Calculated properties

Ti2PtS6 (P-3m1) was studied in r2SCAN+D3(BJ), where its bulk modulus B equals 46 GPa.

Within MACE-MPA-0 (machine-learned potential), K2YAsO4 (P2/m, no. 10) is found to have a bulk modulus B of 80 GPa.

Within LDA, Re3Ir (Pm-3m) (on the lattice of Mn3Ir) is found to have a bulk modulus B of 1096 GPa.

Within PET-OMAD-S (machine-learned potential), Ta2ZnC (tantalum zinc carbide) (R-3m, no. 166) (keeping the Mo2ZnC lattice) is found to have a bulk modulus B of 243 GPa.

Within r2SCAN, intermetallic YRu2Hg3 (P6/mmm, no. 191) (keeping the YRu2Zn3 lattice) is found to have a bulk modulus B of 337 GPa.

Within PET-MAD-S 1.6 (machine-learned potential), MoPd7 (I4/mmm) is found to have a bulk modulus B of 181 GPa.

Sr2RuPbO6 (strontium ruthenium lead oxide) (P4/mmm, no. 123) was studied in SevenNet-l3i5 (machine-learned potential), where its bulk modulus B equals 122 GPa.

Within PET-OMat-S (machine-learned potential), intermetallic HfCuSn (P63/mmc, no. 194) is found to have a bulk modulus B of 110 GPa.